With rev-vdW-DF2//r²SCAN+rVV10, we obtain for Mo(C6H6)2 adsorbed on a full inhibitor layer of butanethiol (bound by BuSH → C4H9S* + ½ H2; 5.9 per nm²), less one molecule per cell, on clean (110) surface of molybdenum (surface cell area 1.54 nm²) (remark: not checked against measurements; a structure isn't fully relaxed) a molecular adsorption energy, E(surface + molecule) − E(surface) − E(molecule) of -0.53 eV.
With r²SCAN+rVV10, we obtain for tetrakis(tert-butoxo)hafnium adsorbed on a full inhibitor layer of pyridine (bound by pyridine → C5H4N* + ½ H2; 4.7 per nm²) on clean (111) surface of copper (surface cell area 1.48 nm²) (remark: not checked against measurements) a molecular adsorption energy, E(surface + molecule) − E(surface) − E(molecule) of -0.88 eV.
Calculations on MoOF4 adsorbed on a-Al₂O₃ slab with 7.2 surface OH per nm² (surface cell area 1.11 nm²) with HSE06-D3(BJ)//r²SCAN+rVV10 (remark: not checked against measurements; one patch of a glass that a learned potential made; the reference surface relaxed to a lower form; the slab has a lower form) yield a molecular adsorption energy, E(surface + molecule) − E(surface) − E(molecule) of -2.10 eV.
Calculations on tricarbonyl(trimethylenemethane)ruthenium adsorbed on a full inhibitor layer of butylphosphonic acid (bound by BuPO3H2 + OH* → PC4H10O3* + H2O; 5.6 per nm²) on Cu₂O(100) with a bridging OH density of 5.6 nm⁻², as a model of the native oxide on Cu (surface cell area 1.43 nm²) with rev-vdW-DF2//r²SCAN+rVV10 (remark: not checked against measurements) yield a molecular adsorption energy, E(surface + molecule) − E(surface) − E(molecule) of -0.32 eV.
With rev-vdW-DF2//r²SCAN+rVV10, we obtain for GeCl4 adsorbed on methylated amorphous SiO2 (a model of SiOCH), with 2.8 Si-CH3 and 1.4 OH per nm² (1.45 nm² cell) (remark: not checked against measurements; one patch of a glass that a learned potential made; the slab may have a lower form) a molecular adsorption energy, E(surface + molecule) − E(surface) − E(molecule) of -0.42 eV.
With rev-vdW-DF2//r²SCAN+rVV10, we obtain for tetrakis(dimethylamido)hafnium adsorbed on a full inhibitor layer of benzenethiol (bound by PhSH + OH* → C6H5S* + H2O; 4.2 per nm²), less one molecule per cell, on a-HfO₂ slab with 6.7 surface OH per nm² (surface cell area 1.19 nm²) (remark: not checked against measurements; one patch of a glass that a learned potential made) a molecular adsorption energy, E(surface + molecule) − E(surface) − E(molecule) of -0.73 eV.
Calculations on tetrakis(ethylmethylamido)hafnium adsorbed on NH₂/NH₃-terminated AlN(0001), with NH₂ on 3/4 and NH₃ on 1/4 of the topmost Al atoms (surface cell area 1.00 nm²) with optB88-vdW//r²SCAN+rVV10 (remark: not checked against measurements; crowded by its periodic images; the polar slab has an unscreened field) yield a molecular adsorption energy, E(surface + molecule) − E(surface) − E(molecule) of -1.31 eV.
With r²SCAN+rVV10, we obtain for tricarbonyl(1,3-cyclohexadiene)ruthenium adsorbed on a full inhibitor layer of acetic acid (bound by AcOH → C2H3O2* + ½ H2; 5.6 per nm²), less one molecule per cell, on clean TiN(100) (surface cell area 1.78 nm²) (remark: not checked against measurements) a molecular adsorption energy, E(surface + molecule) − E(surface) − E(molecule) of -1.25 eV.
With r²SCAN+rVV10, we obtain for HfI4 adsorbed on a full inhibitor layer of acetylacetone (enol) (bound by Hacac → C5H7O2* + ½ H2; 2.5 per nm²), less one molecule per cell, on bare Ru(0001) (1.57 nm² cell) (remark: not checked against measurements) a molecular adsorption energy, E(surface + molecule) − E(surface) − E(molecule) of -2.04 eV.
With optB88-vdW//r²SCAN+rVV10, we obtain for tricarbonyl(trimethylenemethane)ruthenium adsorbed on a full inhibitor layer of butylphosphonic acid (bound by BuPO3H2 + H* → PC4H10O3* + H2; 5.1 per nm²) on H/Si(100)-(2×1) at one H per dimer atom (surface cell area 1.18 nm²) (remark: not checked against measurements) a molecular adsorption energy, E(surface + molecule) − E(surface) − E(molecule) of -0.61 eV.
With optB88-vdW//r²SCAN+rVV10, we obtain for (benzene)(1,3-cyclohexadiene)ruthenium adsorbed on clean (0001) surface of cobalt (surface cell area 0.84 nm²) (remark: not checked against measurements; crowded by its periodic images; the adsorbed molecule has a nearly broken bond) a molecular adsorption energy, E(surface + molecule) − E(surface) − E(molecule) of -1.90 eV.
Calculations on Si2Cl6 adsorbed on a full inhibitor layer of aniline (bound by aniline → C6H6N* + ½ H2; 2.0 per nm²) on clean (110) surface of tungsten (surface cell area 1.48 nm²) with rev-vdW-DF2//r²SCAN+rVV10 (remark: not checked against measurements) yield a molecular adsorption energy, E(surface + molecule) − E(surface) − E(molecule) of -2.17 eV.
With ωB97M-V//r²SCAN+rVV10, we obtain for HfCl4 adsorbed on a full inhibitor layer of acetic acid (bound by AcOH + OH* → C2H3O2* + H2O; 4.1 per nm²), less one molecule per cell, on a-TiO₂ slab with 4.1 surface OH per nm² (surface cell area 1.46 nm²) (remark: not checked against measurements; one patch of a glass that a learned potential made) a molecular adsorption energy, E(surface + molecule) − E(surface) − E(molecule) of -1.25 eV.
With r²SCAN+rVV10, we obtain for RuO4 adsorbed on a full inhibitor layer of butanoic acid (bound by nPrCOOH + NH2* → C4H7O2* + NH3; 4.3 per nm²), less one molecule per cell, on a-Si₃N₄ with an areal density of 4.3 per nm² for NH₂ and 4.3 per nm² for NH (surface cell area 1.16 nm²) (remark: not checked against measurements; one patch of a glass that a learned potential made; the slab has a lower form) a molecular adsorption energy, E(surface + molecule) − E(surface) − E(molecule) of -0.51 eV.
With r²SCAN+rVV10, we obtain for HfCl4 adsorbed on a full inhibitor layer of butylphosphonic acid (bound by BuPO3H2 → PC4H10O3* + H*; 3.8 per nm²), less one molecule per cell, on bare C54-TiSi2(001) (1.57 nm² cell) (remark: not checked against measurements; includes a rearrangement of the surface; the slab has a lower form) a molecular adsorption energy, E(surface + molecule) − E(surface) − E(molecule) of -1.94 eV.
Calculations on MoO2Cl2 adsorbed on a full inhibitor layer of butanethiol (bound by BuSH + OH* → C4H9S* + H2O; 3.0 per nm²), less one molecule per cell, on hydroxylated monoclinic ZrO2(-111), with 4.5 bridging OH per nm² (1.33 nm² cell) with rev-vdW-DF2//r²SCAN+rVV10 (remark: not checked against measurements) yield a molecular adsorption energy, E(surface + molecule) − E(surface) − E(molecule) of -1.99 eV.
With r²SCAN+rVV10, we obtain for butanethiol adsorbed on θ-TaN(0001), with a full layer of NH in the places of the next N (surface cell area 0.89 nm²) (remark: not checked against measurements; a structure isn't fully relaxed) a molecular adsorption energy, E(surface + molecule) − E(surface) − E(molecule) of -0.63 eV.